Calculated properties

* gaseous RhCp(N2), name: (cyclopentadienyl)(dinitrogen)rhodium: B2GP-PLYP-D3(BJ)//ωB97X-D3(BJ) (remark: not checked against measurements) vertical photodetachment energy of the anion 1.61 eV
* Si–Si bond cleavage by HF in water at the (100)-like SiH(OH)-Si edge site of the H-terminated Si10 cage cluster, 3 further explicit waters, etchant at 1 mol/L, associative path: ωB97M-V/C-PCM//B3LYP-D4 (remark: this method missed its lab check) effective activation Gibbs energy at 25 °C (maximum rise above the lowest preceding minimum, reactants included) 80.0 kJ/mol, log10 of the Eyring rate constant per bond (s⁻¹) at 25 °C and 1 M etchant -1.2